First-principles data

1. monoclinic HfO2 [#14], Sc–H defect pair (Sc_Hf–H_i), charge -1, spin 1/2, about C1 symmetry, nucleus: Hf with 7 O at 2.04 to 2.26 Å, 5.79 Å from the atom with the most spin: r2SCAN on HSE06 geometries (remark: this charge is never the stable one) net spin on the atom (in its Voronoi cell) 0.013 electrons
2. 4H-CSi [#186], B–P defect pair (BC–PSi), 4H polytype, charge +1, spin 1/2, on the quasi-cubic site of C and the quasi-cubic site of Si, about C1 symmetry, nucleus: Si with 3 C at 1.87 to 1.90 Å and 1 B at 2.02 Å, 2.02 Å from the atom with the most spin: PBEsol on HSE06 geometries net spin on the atom (in its Voronoi cell) 0.050 electrons